Within HSE06//r²SCAN+rVV10, the reaction HCl(g) → HCl(surface, split or whole) on initially bare Si(100), with buckled dimers (p(2×2)), after adsorbing 1.7 HCl per nm² (1.18 nm² cell) (remark: r2SCAN+rVV10 missed its lab check on metals) is found to have an integral reaction energy at this coverage, averaged from zero coverage of -2.78 eV and an incremental reaction energy, averaged from 0.8 per nm² up to this coverage of -2.82 eV.
The reaction 1/2 Cl2(g) → Cl(surface) on initially unpassivated aluminum (100) surface with chlorine adsorbed to an areal density of 3.1 atoms/nm² (1.27 nm² surface cell) was studied in r²SCAN+rVV10 (remark: this method missed its lab check; a rebuilt layer, which a real surface needn't reach), where its integral reaction energy at this coverage, averaged from zero coverage equals -2.36 eV and its incremental reaction energy, averaged from 0.8 per nm² up to this coverage equals -2.41 eV.
Within r²SCAN+rVV10, the reaction OH(surface) + 1/2 Br2(g) → Br(surface) + 1/2 O2(g) + 1/2 H2(g) on hydroxylated monoclinic HfO2 (001) slab, 7.6 bridging OH per nm², 7.6 OH per nm² replaced by Br (1.05 nm² surface cell) (remark: not checked against measurements) is found to have an integral reaction energy at this coverage, averaged from zero coverage of 2.15 eV.
Within r²SCAN+rVV10, the reaction 1/2 Br2(g) → Br(surface) on initially unpassivated copper (100) surface with bromine adsorbed to an areal density of 15.8 atoms/nm² (1.01 nm² surface cell) (remark: this method missed its lab check; a rebuilt layer, which a real surface needn't reach) is found to have an integral reaction energy at this coverage, averaged from zero coverage of -1.40 eV and an incremental reaction energy, averaged from 11.8 per nm² up to this coverage of -0.76 eV.
Within r²SCAN+rVV10, the reaction HCl(g) → Cl(surface) + 1/2 H2(g) on Cl/O/Mo(110) (10.7 Cl nm⁻² adsorbed after ½ ML O in threefold hollows with 2×1 order) (1.12 nm² surface cell) (remark: this method missed its lab check; a rebuilt layer, which a real surface needn't reach) is found to have an integral reaction energy at this coverage, averaged from zero coverage of -0.79 eV.
Within rev-vdW-DF2//r²SCAN+rVV10, the reaction NH2(surface) + HCl(g) → Cl(surface) + NH3(g) on β-Si3N4(0001) with 6.0 NH2 and 6.0 NH per nm², after replacing 4.0 NH2 per nm² by Cl (1.50 nm² surface cell) (remark: not checked against measurements) is found to have an integral reaction energy at this coverage, averaged from zero coverage of -0.40 eV and an incremental reaction energy, averaged from 2.0 per nm² up to this coverage of -0.34 eV.
Within HSE06//r²SCAN+rVV10, the reaction OH(surface) + 1/2 F2(g) → F(surface) + 1/2 O2(g) + 1/2 H2(g) on AlN(10-10), with one OH on each top Al and one H on each top N, after replacing 4.3 OH per nm² by F (0.93 nm² surface cell) (remark: not checked against measurements; the starting surface has a lower form) is found to have an integral reaction energy at this coverage, averaged from zero coverage of -0.77 eV.